{"formula": "amorphous In-Ga-O with In:Ga = 3:1", "case": "In atom (bonded to 5 O; to 6 O without the defect; 2.96 Å from the defect) at interstitial H (charge -1; as a hydroxyl; nearest metals In at 2.5 Å, In at 2.5 Å, In at 2.8 Å, In at 3.0 Å and In at 3.1 Å)", "xc": "LAK on r2SCAN geometries", "remark": "such values missed their lab check, which had only other elements; a learned potential made the glass; it may ionize in a larger cell; metals trap two of the electrons, and in HSE06 such forms are almost never as stable as charge +1; includes a lasting rearrangement of the glass", "quadrupole coupling C_Q of ¹¹⁵In [MHz]": -261}